{"formula": "Al(CH3CH(CH3)O)(N(CH3)2) adsorbed on Al-terminated Al3Ti(110)", "xc": "RPBE//rev-vdW-DF2", "remark": "the same calculation in rev-vdW-DF2 missed its lab check", "formation energy relative to Al(s), CH4(g), H2O(g), NH3(g) and H2(g) [eV]": 3.09}
{"formula": "N_O in a-InGaZnO4 (cooling rate 3 K/ps)", "case": "O site with d(O–Ga) = 1.85 Å, d(O–Zn) = 1.96 Å and d(O–In) = 2.16, 2.38 Å in the defect-free cell, εF at CBM, μ = ½E(N2) and ½E(O2)", "xc": "HISS", "remark": "a learned potential made the glass; not checked against measurements, and a related check on crystals missed; one site in one model", "formation energy of the defect in the +1 charge state [eV]": 6.50, "formation energy of the defect in the -1 charge state [eV]": 3.10}